Relaxed structures from a DFT study of interstitial Ti in B4C (Cm)

They can include metastable forms and reference structures, such as a clean host or a free molecule. Learned potentials proposed many of the starting structures, and made any amorphous part.

A periodic cell (B96C24Ti, charge +4), relaxed in r2SCAN with forces of up to 0.36 eV/Å left:
121
Lattice="-4.8622 0 8.8409 -8.7521 -5.594 -0.0004 8.7521 -5.594 0.0004" pbc="T T T"
B 0.875 -9.742 0.504
B -3.506 -6.963 0.499
B 0.879 -7.044 0.503
B 5.185 -6.924 0.49
B -3.563 -4.263 0.49
B 0.906 -4.175 0.504
B 5.25 -4.228 0.499
B 0.909 -1.423 0.506
B -1.996 -9.291 1.317
B -1.995 -7.497 1.313
B -6.328 -6.467 1.315
B 2.375 -6.515 1.326
B -6.377 -4.677 1.324
B 2.424 -4.725 1.314
B -2.114 -3.732 1.273
B -2.116 -1.866 1.271
B -0.569 -10.254 1.416
B -4.937 -7.483 1.416
B 3.779 -7.489 1.418
B -0.569 -6.53 1.415
B -0.56 -4.766 1.395
B -4.973 -3.699 1.419
B 3.816 -3.706 1.419
B -0.562 -0.829 1.401
B -3.422 -6.972 2.246
B 5.331 -4.217 2.247
B 0.945 -9.746 2.263
B -7.68 -6.972 2.294
B 0.945 -7.038 2.262
B 5.271 -6.943 2.265
B -3.479 -4.244 2.264
B 1.064 -4.222 2.292
Ti -0.522 -2.798 2.297
B -2.54 -8.391 2.765
B -6.902 -5.554 2.792
B 1.849 -5.636 2.79
B -2.628 -2.796 2.828
B -4.321 -8.391 2.885
B -8.725 -5.569 2.913
B 0.028 -5.623 2.911
B -4.391 -2.799 2.91
C 1.072 -8.393 3.09
C -3.301 -5.603 3.071
C 5.452 -5.587 3.075
C 1.194 -2.8 3.16
B -0.269 -8.391 3.582
B -4.637 -5.598 3.564
B 4.114 -5.589 3.565
C -1.613 -8.391 4.065
C -5.971 -5.579 4.079
C 2.778 -5.607 4.077
C -1.524 -2.796 4.11
B -6.648 -8.392 4.395
C -4.992 -8.387 4.395
B 1.943 -8.391 4.409
C -9.465 -5.571 4.376
B -2.449 -5.606 4.396
C -0.715 -5.614 4.373
B 6.304 -5.584 4.398
C -5.081 -2.796 4.4
B 0.121 -2.802 4.479
B -1.569 -9.744 4.928
B -1.566 -7.038 4.925
B 2.819 -6.962 4.942
B -5.897 -6.924 4.932
B 2.852 -4.265 4.932
B -5.932 -4.226 4.941
B -1.598 -4.177 4.931
B -1.591 -1.416 4.932
B -8.844 -6.496 5.698
B -0.046 -6.502 5.741
B -8.798 -4.688 5.741
B -0.095 -4.694 5.69
B -3.005 -10.284 5.842
B -4.418 -9.302 5.756
B -7.378 -7.497 5.786
B -4.415 -7.484 5.757
B 1.37 -7.48 5.833
B -3.003 -6.498 5.844
B -3.025 -4.687 5.841
B -7.383 -3.705 5.835
B -4.434 -3.698 5.769
B 1.375 -3.684 5.788
B -4.433 -1.899 5.768
B -3.023 -0.906 5.843
B -1.482 -9.769 6.675
B -5.861 -6.956 6.686
B -1.477 -7.013 6.672
B 2.88 -6.97 6.689
B -5.873 -4.217 6.687
B -1.509 -4.169 6.68
B 2.89 -4.233 6.684
B -1.509 -1.425 6.68
B -5.012 -8.392 7.202
B -9.362 -5.609 7.189
B -0.606 -5.577 7.185
B -5.001 -2.797 7.216
B -6.808 -8.391 7.304
B -11.157 -5.597 7.304
B -2.404 -5.592 7.302
B -6.803 -2.797 7.301
C -1.375 -8.389 7.489
C -5.74 -5.592 7.508
C 3.016 -5.595 7.508
C -1.364 -2.797 7.492
B -2.724 -8.39 7.955
B -7.088 -5.596 7.971
B 1.667 -5.593 7.972
B -2.706 -2.797 7.979
C -4.06 -8.392 8.48
C -8.428 -5.607 8.474
C 0.326 -5.58 8.475
C -4.046 -2.798 8.515
B -4.844 -11.172 8.805
C -7.519 -8.391 8.785
B -0.523 -8.392 8.809
C -11.867 -5.581 8.797
B -4.844 -5.615 8.806
C -3.113 -5.608 8.796
C -7.569 -2.796 8.765
B -0.497 -2.799 8.82

A periodic cell (B96C24Ti), relaxed in r2SCAN with forces of up to 0.54 eV/Å left:
121
Lattice="-4.8622 0 8.8409 -8.7521 -5.594 -0.0004 8.7521 -5.594 0.0004" pbc="T T T"
B -4.367 -8.396 0.008
B 8.625 -5.605 0.002
B -4.364 -2.813 0.007
B 0.924 -7.05 0.45
B 0.816 -9.773 0.544
B -3.491 -6.965 0.532
B -3.508 -4.252 0.531
B 5.235 -4.262 0.547
B 0.867 -4.17 0.491
B 0.843 -1.43 0.519
B 5.259 -6.977 0.563
B -1.984 -7.526 1.345
B -0.537 -6.562 1.314
B -6.381 -6.478 1.341
B 2.431 -6.506 1.279
B 2.4 -4.706 1.312
B -2.013 -9.317 1.374
B -4.949 -7.474 1.431
B 3.82 -7.509 1.43
B -6.417 -4.689 1.369
B -0.572 -4.731 1.391
B -4.964 -3.724 1.438
B -2.007 -3.734 1.35
B 3.8 -3.693 1.435
B -2.014 -1.944 1.35
B -0.613 -10.298 1.472
B -0.603 -0.943 1.474
B 1.047 -7.085 2.164
B 0.975 -4.187 2.211
B 0.888 -9.728 2.319
B -3.426 -6.975 2.281
B 5.307 -6.988 2.291
B -3.445 -4.243 2.281
B 5.301 -4.225 2.288
B 0.949 -1.425 2.283
B 0.046 -5.79 2.728
B 1.851 -5.629 2.733
B -2.56 -8.41 2.815
B -6.949 -5.576 2.811
B -2.591 -2.803 2.787
B -4.361 -8.387 2.9
B -4.377 -2.814 2.912
B -8.745 -5.566 2.956
C 0.976 -8.348 3.111
C -3.272 -5.605 3.107
C 5.437 -5.608 3.115
C 1.067 -2.839 3.084
B -0.366 -2.36 3.223
B -4.612 -5.604 3.594
B 4.093 -5.607 3.587
B -0.369 -7.872 3.694
C -1.591 -2.678 4.03
C -1.673 -8.475 4.129
C -0.613 -6.249 4.124
C -5.971 -5.59 4.077
C 2.745 -5.595 4.08
B -2.265 -5.567 4.345
B -6.809 -8.375 4.423
C -5.075 -8.389 4.387
B 1.9 -8.385 4.403
C -9.455 -5.576 4.435
B 6.3 -5.591 4.444
Ti -0.016 -4.3 4.378
C -5.1 -2.794 4.394
B -1.563 -9.778 4.947
B -5.936 -6.941 4.947
B -5.949 -4.223 4.938
B -1.69 -7.15 4.954
B 2.801 -6.966 4.951
B 2.859 -4.226 4.958
B -1.859 -3.974 4.962
B -1.563 -1.388 4.964
B 0.033 -6.451 5.697
B -4.377 -9.265 5.752
B -4.407 -7.466 5.755
B -8.809 -6.491 5.799
B -8.806 -4.695 5.784
B -4.461 -3.683 5.777
B -4.446 -1.885 5.772
B -2.99 -10.278 5.862
B -7.366 -7.463 5.881
B 1.372 -7.511 5.871
B -2.993 -6.476 5.864
B -3.026 -4.633 5.864
B -7.391 -3.709 5.855
B -3.016 -0.904 5.874
B 1.505 -3.659 5.995
B 0.333 -4.794 6.309
B -1.36 -4.138 6.644
B -5.737 -9.807 6.703
B -1.486 -9.766 6.706
B -1.486 -7 6.699
B -5.835 -6.946 6.693
B 2.869 -6.942 6.706
B -5.881 -4.202 6.688
B -1.497 -1.418 6.717
B -4.93 -8.371 7.201
B -9.375 -5.593 7.236
B -5.002 -2.779 7.216
B -11.183 -5.594 7.345
B -2.426 -5.59 7.29
B -6.788 -2.794 7.333
B -6.705 -8.345 7.367
B -0.652 -5.614 7.366
C -1.33 -8.383 7.522
C -5.73 -5.575 7.492
C 2.891 -5.561 7.518
C -1.345 -2.791 7.531
B 1.362 -5.398 7.636
B -2.671 -8.422 7.982
B -7.072 -5.586 7.981
B -2.692 -2.807 7.995
C -4.007 -8.431 8.49
C -8.404 -5.606 8.509
C -4.039 -2.792 8.502
C 0.279 -5.657 8.632
C -7.491 -8.412 8.832
C -11.944 -5.602 8.827
B -4.85 -5.606 8.788
C -3.121 -5.598 8.765
C -7.504 -2.807 8.826

A periodic cell (B96C24Ti, charge -2), relaxed in r2SCAN with forces of up to 0.59 eV/Å left:
121
Lattice="-4.8622 0 8.8409 -8.7521 -5.594 -0.0004 8.7521 -5.594 0.0004" pbc="T T T"
B 8.653 -5.606 0.009
B -4.366 -2.812 0.008
B 0.926 -7.039 0.435
B 0.841 -9.774 0.546
B -3.489 -6.969 0.537
B 5.243 -4.27 0.534
B -3.508 -4.249 0.542
B 0.855 -4.163 0.489
B 0.87 -1.435 0.523
B 5.253 -6.967 0.557
B -1.988 -7.525 1.348
B -0.537 -6.558 1.303
B 2.43 -6.496 1.265
B 2.396 -4.702 1.298
B -2.005 -9.322 1.376
B -4.939 -7.478 1.425
B 3.818 -7.505 1.424
B -6.355 -6.484 1.352
B -6.391 -4.693 1.375
B -0.579 -4.73 1.386
B -4.957 -3.723 1.441
B -2.017 -3.732 1.359
B 3.804 -3.695 1.421
B -2.013 -1.936 1.354
B -0.588 -10.301 1.478
B -0.581 -0.94 1.477
B 1.05 -7.082 2.149
B 0.961 -4.196 2.215
B 0.921 -9.738 2.324
B -7.778 -7.018 2.297
B -3.437 -6.956 2.292
B 5.303 -6.99 2.289
B -3.457 -4.262 2.298
B 5.301 -4.222 2.281
B 0.049 -5.783 2.718
B 1.852 -5.629 2.716
B -2.557 -8.41 2.816
B -6.849 -5.579 2.837
B -2.596 -2.805 2.791
B -4.365 -8.38 2.888
B -4.387 -2.821 2.911
B -8.704 -5.571 2.964
C 0.975 -8.349 3.095
C -3.281 -5.607 3.103
C 5.435 -5.607 3.115
C 1.055 -2.85 3.096
B -0.368 -2.396 3.257
B 4.089 -5.604 3.581
B -0.355 -7.868 3.712
C -1.6 -2.693 4.041
C -1.671 -8.477 4.133
C -0.562 -6.301 4.101
C -5.904 -5.578 4.142
C 2.74 -5.591 4.071
B -4.352 -5.576 4.173
B -2.158 -5.599 4.231
B -6.825 -8.378 4.438
C -5.093 -8.398 4.376
B 1.877 -8.375 4.406
C -9.446 -5.58 4.437
B 6.304 -5.594 4.442
Ti -0.04 -4.337 4.434
C -5.133 -2.782 4.394
B -1.564 -9.777 4.943
B -1.766 -7.15 4.982
B 2.791 -6.958 4.95
B -5.985 -6.922 4.959
B -6.009 -4.219 4.953
B 2.855 -4.224 4.958
B -1.892 -4.028 4.974
B -1.568 -1.397 4.963
B -4.382 -9.27 5.745
B -4.439 -7.478 5.7
B -3.106 -6.393 5.697
B 0.042 -6.442 5.692
B -8.817 -6.493 5.803
B -8.818 -4.692 5.788
B -3.202 -4.665 5.779
B -4.52 -3.645 5.766
B -4.465 -1.868 5.78
B -2.99 -10.28 5.859
B -7.378 -7.47 5.892
B 1.36 -7.494 5.88
B -7.417 -3.688 5.864
B -3.02 -0.902 5.875
B 1.49 -3.661 5.998
B 0.392 -4.854 6.326
B -1.417 -7.003 6.641
B -1.27 -4.138 6.593
B -5.738 -9.805 6.706
B -1.493 -9.767 6.709
B -5.847 -6.947 6.69
B 2.861 -6.926 6.712
B -5.912 -4.18 6.693
B -1.502 -1.421 6.716
B -4.923 -8.368 7.19
B -9.381 -5.594 7.237
B -2.489 -5.518 7.224
B -5.021 -2.761 7.223
B -11.181 -5.598 7.348
B -6.8 -2.778 7.343
B -6.705 -8.346 7.368
B -0.743 -5.615 7.361
C -1.314 -8.377 7.51
C -5.741 -5.567 7.485
C 2.918 -5.553 7.533
C -1.334 -2.801 7.505
B 1.384 -5.439 7.603
B -2.702 -2.911 7.911
B -2.657 -8.387 7.954
B -7.078 -5.584 7.982
C -3.991 -8.426 8.478
C -8.408 -5.605 8.511
C -4.029 -2.792 8.489
C 0.269 -5.655 8.601
C -3.133 -5.574 8.736
C -7.485 -8.415 8.831
C -11.925 -5.607 8.833
B -4.856 -5.597 8.78
C -7.51 -2.796 8.833
B -0.479 -2.805 8.839

A periodic cell (B96C24Ti, charge -4), relaxed in r2SCAN with forces of up to 0.44 eV/Å left:
121
Lattice="-4.8622 0 8.8409 -8.7521 -5.594 -0.0004 8.7521 -5.594 0.0004" pbc="T T T"
B -4.36 -8.349 0.004
B 0.001 -0.007 0.016
B 0.867 -9.757 0.534
B 0.906 -7.036 0.467
B -3.468 -6.905 0.524
B 5.245 -6.924 0.479
B -3.635 -4.207 0.506
B 5.238 -4.215 0.502
B 0.887 -1.444 0.545
B 0.769 -4.176 0.56
B -0.908 -4.784 0.918
B -2.098 -3.653 1.224
B -1.998 -9.306 1.337
B 2.446 -6.482 1.264
B 2.339 -4.651 1.323
B -2.007 -1.873 1.334
B -0.569 -10.291 1.442
B -4.93 -7.46 1.429
B -1.956 -7.52 1.351
B 3.815 -7.438 1.388
B -6.36 -6.483 1.356
B -0.524 -6.488 1.402
B -6.393 -4.679 1.355
B 3.787 -3.67 1.414
B -5.009 -3.643 1.414
B -0.558 -0.915 1.447
B 1.141 -7.109 2.18
B 5.301 -6.936 2.247
B -3.501 -4.159 2.234
B 0.928 -9.769 2.303
B -3.425 -6.976 2.265
B 5.309 -4.207 2.254
B 0.97 -1.437 2.305
B 0.939 -4.204 2.411
B 2.004 -5.635 2.72
B -2.538 -8.407 2.799
B -6.906 -5.589 2.802
B -2.599 -2.743 2.785
B -4.348 -8.382 2.895
B -8.72 -5.6 2.913
B -4.388 -2.754 2.894
B 0.369 -5.865 2.957
C -3.373 -5.556 3
C 1.038 -8.418 3.079
C 5.468 -5.577 3.083
Ti -1.332 -4.855 3.113
C 1.128 -2.77 3.131
B 4.144 -5.599 3.587
B -0.239 -3.169 3.577
B -0.275 -7.942 3.722
B -4.561 -5.535 3.776
C -1.667 -8.448 4.108
C -5.972 -5.58 4.112
C 2.826 -5.607 4.109
C -1.651 -2.76 4.065
C -0.279 -6.473 4.199
B -6.793 -8.374 4.424
C -5.063 -8.398 4.4
B 1.905 -8.383 4.413
C -9.446 -5.594 4.401
C -5.102 -2.772 4.414
B -2.429 -0.007 4.433
B -2.781 -5.516 4.543
B -1.696 -6.991 4.837
B -1.584 -9.758 4.934
B 2.808 -4.232 4.944
B -1.55 -1.439 4.927
B -5.928 -6.957 4.953
B 2.809 -6.966 4.965
B -5.97 -4.215 4.969
B -1.754 -4.061 5.045
B -0.147 -4.561 5.725
B -4.436 -9.31 5.77
B -4.441 -7.524 5.783
B -8.79 -6.489 5.764
B 0.012 -6.443 5.757
B -8.808 -4.686 5.761
B -4.492 -3.666 5.834
B -4.436 -1.894 5.796
B -3 -10.295 5.864
B -7.369 -7.473 5.853
B 1.379 -7.47 5.925
B -3.055 -6.505 5.891
B -7.405 -3.685 5.862
B 1.337 -3.672 5.851
B -2.991 -0.909 5.872
B -3.127 -4.622 5.964
B -1.5 -6.982 6.637
B -1.478 -9.762 6.689
B -10.222 -6.992 6.702
B -5.876 -6.979 6.669
B 2.887 -6.971 6.718
B -5.897 -4.235 6.713
B 2.863 -4.226 6.692
B -1.54 -4.109 6.721
B -0.637 -5.548 7.137
B -5.007 -8.408 7.206
B -9.286 -5.581 7.224
B -5.017 -2.791 7.248
B -6.788 -8.377 7.32
B -11.129 -5.586 7.338
B -2.435 -5.558 7.319
B -6.801 -2.805 7.34
C -5.705 -5.654 7.418
C -1.367 -8.361 7.485
C 3.016 -5.596 7.537
C -1.366 -2.736 7.563
B -2.711 -8.367 7.935
B 1.643 -5.592 7.916
B -2.708 -2.842 8.011
B -6.777 -5.326 8.408
C -4.035 -8.421 8.475
C 0.314 -5.56 8.455
C -8.319 -5.535 8.514
C -4.051 -2.806 8.521
B -4.801 -5.642 8.69
C -7.499 -8.377 8.812
B -0.532 -8.349 8.814
C -11.873 -5.594 8.825
C -3.078 -5.595 8.797
C -7.569 -2.739 8.79

A periodic cell (B96C24Ti, charge -3, net moment 1 μB), relaxed in r2SCAN with forces of up to 0.53 eV/Å left:
121
Lattice="-4.8622 0 8.8409 -8.7521 -5.594 -0.0004 8.7521 -5.594 0.0004" pbc="T T T"
B 8.643 -5.608 0.024
B -4.383 -2.814 0.004
B 0.924 -7.042 0.44
B -3.488 -6.971 0.54
B 5.245 -4.271 0.534
B -3.517 -4.246 0.541
B 0.858 -4.159 0.493
B 0.88 -1.438 0.523
B 0.842 -9.781 0.556
B 5.233 -6.973 0.55
B -0.535 -6.553 1.309
B 2.426 -6.505 1.261
B 2.402 -4.71 1.295
B -2.026 -1.938 1.349
B -2 -9.327 1.378
B -4.938 -7.48 1.43
B -1.985 -7.526 1.351
B 3.804 -7.512 1.416
B -6.357 -6.491 1.368
B -6.396 -4.693 1.375
B -0.578 -4.719 1.395
B -4.975 -3.723 1.431
B -2.031 -3.73 1.367
B 3.808 -3.697 1.421
B -0.586 -10.315 1.482
B -0.585 -0.987 1.495
B 1.048 -7.081 2.153
B 0.988 -4.185 2.215
B 0.912 -9.751 2.332
B -3.435 -6.957 2.295
B 5.296 -6.992 2.281
B -3.468 -4.258 2.298
B 5.304 -4.223 2.281
B 0.985 -1.443 2.307
B 0.058 -5.773 2.722
B 1.859 -5.631 2.711
B -2.554 -8.41 2.817
B -6.838 -5.588 2.836
B -2.618 -2.806 2.802
B -4.36 -8.382 2.892
B -4.401 -2.823 2.905
B -8.698 -5.594 2.976
C 0.971 -8.353 3.096
C -3.28 -5.606 3.101
C 5.434 -5.609 3.114
C 1.09 -2.857 3.1
B -0.378 -2.412 3.123
B 4.092 -5.609 3.584
B -0.356 -7.86 3.714
C -1.601 -2.678 4.025
C -1.67 -8.472 4.138
C -0.552 -6.298 4.102
C -5.895 -5.576 4.146
C 2.744 -5.591 4.075
B -4.344 -5.57 4.177
B -2.155 -5.582 4.232
B -6.812 -8.38 4.437
C -5.081 -8.4 4.386
B 1.872 -8.377 4.408
C -9.447 -5.583 4.444
Ti -0.022 -4.291 4.407
C -5.139 -2.782 4.395
B -2.445 -0.002 4.443
B -1.564 -9.778 4.946
B -1.764 -7.136 4.979
B 2.788 -6.96 4.952
B -5.978 -6.921 4.963
B -6.009 -4.218 4.956
B 2.866 -4.222 4.965
B -1.883 -4.006 4.957
B -1.572 -1.408 4.959
B -4.432 -7.474 5.709
B -3.101 -6.385 5.703
B 0.045 -6.431 5.685
B -4.375 -9.27 5.756
B -8.821 -6.495 5.8
B -8.822 -4.694 5.794
B -3.193 -4.649 5.771
B -4.52 -3.641 5.768
B -4.468 -1.866 5.783
B -2.99 -10.282 5.863
B -7.375 -7.469 5.89
B 1.356 -7.493 5.882
B -7.42 -3.688 5.866
B -3.019 -0.901 5.875
B 1.495 -3.66 5.999
B 0.39 -4.845 6.316
B -1.414 -6.998 6.635
B -1.263 -4.13 6.581
B -5.734 -9.805 6.712
B -1.499 -9.767 6.712
B -5.844 -6.947 6.695
B 2.857 -6.925 6.715
B -5.913 -4.177 6.696
B -1.506 -1.42 6.715
B -4.917 -8.369 7.196
B -9.385 -5.596 7.238
B -2.489 -5.512 7.22
B -5.024 -2.759 7.226
B -6.804 -2.775 7.346
B -6.701 -8.345 7.368
B -11.188 -5.598 7.35
B -0.743 -5.607 7.351
C -1.328 -8.368 7.501
C -5.743 -5.564 7.49
C 2.912 -5.554 7.539
C -1.329 -2.798 7.505
B 1.375 -5.433 7.596
B -2.702 -2.931 7.894
B -2.656 -8.4 7.989
B -7.081 -5.584 7.986
C -3.998 -8.431 8.49
C -8.411 -5.607 8.512
C -4.022 -2.794 8.483
C 0.263 -5.654 8.597
C -3.135 -5.573 8.734
C -7.48 -8.415 8.833
C -11.94 -5.612 8.83
B -4.856 -5.595 8.787
C -7.517 -2.793 8.834
B -0.478 -2.805 8.84

A periodic cell (B96C24Ti, charge +1, net moment 1 μB), relaxed in r2SCAN with forces of up to 0.45 eV/Å left:
121
Lattice="-4.8622 0 8.8409 -8.7521 -5.594 -0.0004 8.7521 -5.594 0.0004" pbc="T T T"
B -4.346 -8.391 0.003
B -0.014 -5.588 0.003
B -0.015 -0.009 0.002
Ti -1.085 -2.818 0.173
B 0.865 -9.758 0.527
B 0.868 -7.024 0.527
B 5.353 -7.019 0.484
B -3.492 -6.949 0.535
B -3.387 -4.166 0.479
B 0.931 -4.175 0.529
B 5.263 -4.238 0.535
B 0.936 -1.419 0.527
B 2.398 -6.496 1.338
B -6.354 -4.694 1.335
B -0.564 -10.284 1.438
B -1.985 -9.294 1.356
B -4.93 -7.485 1.433
B -1.985 -7.49 1.354
B 3.815 -7.489 1.416
B -6.337 -6.49 1.356
B -0.563 -6.499 1.439
B 2.415 -4.7 1.357
B -4.936 -3.7 1.418
B 3.823 -3.701 1.435
B -0.528 -4.704 1.529
B -0.528 -0.892 1.526
B -1.982 -3.77 1.667
B -1.983 -1.821 1.657
B 0.957 -9.768 2.262
B -7.757 -7.014 2.295
B -3.423 -6.972 2.279
B 0.957 -7.013 2.263
B 5.308 -6.965 2.305
B -3.446 -4.22 2.306
B 0.993 -4.173 2.297
B 5.331 -4.215 2.278
B -2.547 -8.39 2.797
B -6.902 -5.586 2.788
B 1.851 -5.601 2.79
B -4.347 -8.391 2.91
B -8.688 -5.586 2.931
B 0.064 -5.602 2.933
B -4.384 -2.796 2.895
B -2.615 -2.795 2.951
C 1.065 -8.392 3.055
C -3.299 -5.609 3.108
C 5.452 -5.577 3.108
C 1.066 -2.797 3.114
B -0.268 -8.39 3.572
B -4.635 -5.62 3.573
B 4.115 -5.568 3.573
B -0.277 -2.796 3.625
C -1.603 -8.39 4.086
C -5.97 -5.608 4.072
C 2.781 -5.579 4.074
C -1.605 -2.796 4.169
B 1.954 -8.392 4.346
C -5.096 -2.795 4.346
B -6.809 -8.391 4.432
C -5.075 -8.39 4.402
C -9.447 -5.597 4.398
B -2.422 -5.593 4.415
C -0.694 -5.589 4.4
B -2.423 -0.003 4.416
B -1.565 -9.751 4.94
B -1.561 -7.029 4.939
B 2.829 -6.95 4.893
B -5.922 -4.237 4.891
B 2.816 -4.232 4.949
B -5.938 -6.954 4.95
B -1.547 -4.168 4.975
B -1.544 -1.425 4.976
B 1.367 -7.453 5.721
B -0.057 -6.495 5.742
B -8.809 -4.694 5.74
B -7.385 -3.734 5.721
B -4.422 -3.711 5.711
B -4.421 -1.886 5.71
B -3.004 -10.289 5.845
B -4.426 -9.295 5.772
B -4.425 -7.49 5.77
B -8.793 -6.484 5.777
B -3.003 -6.493 5.846
B -2.997 -4.69 5.844
B -0.041 -4.707 5.775
B -2.996 -0.902 5.847
B -7.381 -7.479 5.859
B 1.372 -3.707 5.861
B 2.875 -6.984 6.646
B -5.876 -4.203 6.645
B -1.498 -9.764 6.683
B -10.222 -7.002 6.706
B -5.866 -6.962 6.696
B -1.497 -7.017 6.682
B -1.471 -4.184 6.707
B 2.886 -4.226 6.695
B -7.046 -2.794 7.085
B -4.88 -2.795 7.094
B -5.006 -8.391 7.218
B -9.355 -5.571 7.222
B -0.603 -5.615 7.223
B -6.789 -8.392 7.33
B -11.158 -5.592 7.32
B -2.407 -5.596 7.32
C -1.485 -8.39 7.48
C -5.745 -5.563 7.511
C 3.006 -5.624 7.511
C -1.287 -2.796 7.505
B -2.623 -2.804 7.947
B -2.811 -8.388 7.961
B -7.091 -5.616 7.988
B 1.66 -5.571 7.989
C -7.849 -2.796 8.383
C -4.104 -8.39 8.536
C -8.409 -5.59 8.52
C 0.342 -5.596 8.521
C -3.943 -2.797 8.467
C -7.488 -8.39 8.826
B -0.6 -8.39 8.783
C -11.885 -5.587 8.807
C -3.132 -5.599 8.809

A periodic cell (B96C24Ti, charge +1, net moment 3 μB), relaxed in r2SCAN with forces of up to 0.33 eV/Å left:
121
Lattice="-4.8622 0 8.8409 -8.7521 -5.594 -0.0004 8.7521 -5.594 0.0004" pbc="T T T"
B 0.037 -11.144 0.03
B 4.388 -2.817 0.006
B 0.895 -9.719 0.543
B -3.5 -6.982 0.529
B 0.863 -7.014 0.516
B 5.297 -6.979 0.538
B -3.553 -4.278 0.51
B 5.254 -4.252 0.535
B 0.892 -4.17 0.513
B 0.981 -1.405 0.559
B -1.991 -7.496 1.345
B 2.378 -6.488 1.333
B 2.389 -4.692 1.343
B -2.023 -3.633 1.329
B -1.986 -9.29 1.352
B -4.929 -7.493 1.442
B 3.8 -7.483 1.422
B -6.324 -6.485 1.374
B -0.583 -6.485 1.423
B -6.353 -4.681 1.357
B -0.58 -4.653 1.409
B -4.954 -3.711 1.435
B 3.812 -3.709 1.443
B -0.531 -10.218 1.465
B -0.53 -0.783 1.635
B -2.001 -1.724 1.714
B 0.979 -9.734 2.284
B -7.745 -6.994 2.323
B -3.419 -6.977 2.276
B 0.938 -6.996 2.255
B 5.246 -6.96 2.339
B -3.409 -4.224 2.257
B 0.941 -4.156 2.266
B 5.327 -4.221 2.281
B -2.548 -8.397 2.797
B -6.881 -5.576 2.807
B 1.809 -5.584 2.779
B -4.345 -8.397 2.914
B 0.014 -5.583 2.894
B -4.38 -2.817 2.898
B -2.604 -2.803 2.863
B -8.668 -5.55 2.972
C 1.077 -8.363 3.073
C -3.271 -5.593 3.079
C 5.435 -5.568 3.136
C 1.075 -2.79 3.108
B -0.264 -8.384 3.564
B -4.608 -5.624 3.56
B 4.091 -5.575 3.586
B -0.267 -2.818 3.6
C -1.597 -8.406 4.084
C -5.941 -5.623 4.077
C 2.747 -5.598 4.069
C -1.609 -2.823 4.108
C -5.071 -8.405 4.402
B 1.947 -8.401 4.371
C -9.442 -5.596 4.415
B -2.421 -5.608 4.409
C -0.696 -5.6 4.391
C -5.09 -2.822 4.353
B 1.948 -2.814 4.429
B -2.423 -0.008 4.428
B -5.932 -6.973 4.948
B -1.556 -7.044 4.937
B 2.809 -6.967 4.899
B -5.914 -4.259 4.893
B 2.816 -4.251 4.949
B -1.559 -9.76 4.952
B -1.549 -4.181 4.956
B -1.551 -1.451 4.951
B -4.414 -3.733 5.713
B -4.416 -1.916 5.697
B -4.421 -9.311 5.771
B -4.425 -7.511 5.764
B 1.358 -7.501 5.779
B -8.798 -6.516 5.772
B -3.004 -6.516 5.841
B -0.053 -6.508 5.75
B -8.807 -4.722 5.755
B -2.995 -4.707 5.836
B -0.044 -4.715 5.769
B -7.384 -3.759 5.758
B -2.997 -0.921 5.847
B -2.997 -10.296 5.858
B -7.376 -7.5 5.856
B 1.374 -3.723 5.86
B 2.893 -6.986 6.611
B -5.854 -4.268 6.625
B -1.483 -9.778 6.696
B -5.865 -6.991 6.694
B -1.491 -7.029 6.682
B -1.484 -4.193 6.695
B 2.892 -4.241 6.7
B -1.483 -1.438 6.697
B -4.922 -2.855 7.098
B -4.99 -8.407 7.216
B -9.358 -5.611 7.214
B -0.619 -5.614 7.214
B -6.941 -2.928 7.165
B -6.785 -8.412 7.33
B -11.15 -5.601 7.328
B -2.413 -5.606 7.311
C -1.399 -8.401 7.504
C -5.746 -5.603 7.498
C 3.019 -5.629 7.529
C -1.329 -2.819 7.518
B -2.736 -8.378 7.975
B -7.087 -5.628 7.993
B 1.654 -5.641 8.042
B -2.67 -2.782 7.971
C -4.056 -8.378 8.513
C -8.423 -5.637 8.51
C 0.301 -5.607 8.515
C -4.004 -2.798 8.484
C -7.683 -2.979 8.639
C -7.498 -8.406 8.821
B -0.543 -8.414 8.828
C -11.854 -5.573 8.828
B -4.875 -5.585 8.823
C -3.131 -5.593 8.803
Ti -5.934 -1.934 8.774
